Calculated properties

## Hf2ZrNi2 (C2/m), (20-3) surface, no spin
r2SCAN results
work function: 3.43 eV